- Na3BrI2 (110) surface (I4/mmm), 12.6-Å-thick slab: GGA-PBEsol surface formation energy 0.11 J/m2
- AlY3Se2 (001) surface (Immm), 19.0-Å-thick slab: PET-MAD-S 1.6 (machine-learned potential) surface formation energy 1.02 J/m2
- TaLaN2O (010) surface (P21/m), 3.9-Å-thick slab: GGA-PBEsol surface formation energy 0.91 J/m2
- CaCoSi (P4/nmm), (100) surface, 13.5 Å film: r²SCAN+rVV10 surface formation energy 1.56 J/m2
- iron indium selenide (101) surface (I-42m), 15.4-Å-thick slab: GGA-PBEsol surface formation energy 0.45 J/m2
- Sc6Sb5Te (010) surface (C2/m), 6.2-Å-thick slab: HSE (remark: doubtful: it includes the strain energy of another functional's geometry) surface formation energy 1.26 J/m2
- L12 Cu3Pd (311) surface, 5.5-Å-thick slab: r²SCAN surface formation energy 1.83 J/m2
- Pb3S2Se (P21/m), (010) surface, 6.0 Å film: HSE surface formation energy 0.08 J/m2
- ZrScSr2O6 (010) surface (P21/c), 5.8-Å-thick slab: MACE-MPA-0 (machine-learned potential) surface formation energy 0.71 J/m2
- Cu2Ge3O8 (100) surface (C2/m), 9.6-Å-thick slab: HISS (remark: not the ground state; doubtful: it includes the strain energy of another functional's geometry) surface formation energy 0.57 J/m2
- magnesium metavanadate (001) surface (C2/c), 10.8-Å-thick slab: SevenNet-l3i5 (machine-learned potential) surface formation energy 0.67 J/m2
- ZnTiO3 (P-1), (100) surface, 9.9 Å film: r²SCAN+D3(BJ) surface formation energy 0.68 J/m2